HSE run on Li6Pb4TaNbN8 [C2] finished: calculated band gap E_g = 2.29 eV
HSE run on Sr4Ca2SnGeSe8 [C2/m] finished: calculated band gap E_g = 2.29 eV
r²SCANh run on α-Bi2SeO5 [Aem2] finished: calculated band gap E_g = 4.05 eV
mTASK run on SrFeCr2O8 [P-3m1], +2% uniaxial strain along [11-20], other dimensions held finished: calculated band gap E_g = 0.00 eV
r²SCAN run on CuCr5Se8 [F-43m], -1.2% biaxial strain in the (001) plane finished: calculated band gap E_g = 0.00 eV
GGA-PBEsol run on ZrMoSi [Pnma], +1.5% biaxial strain parallel to (001) finished: calculated band gap E_g = 0.00 eV
LDA run on CCl3F3Ge [C2/m], uniaxial [100] strain of +3% finished: calculated band gap E_g = 4.63 eV
r²SCAN run on CrPt4 [P-1], (100) biaxial strain, ε_∥ = -3.6%, ε_⊥ = 0 finished: calculated band gap E_g = 0.00 eV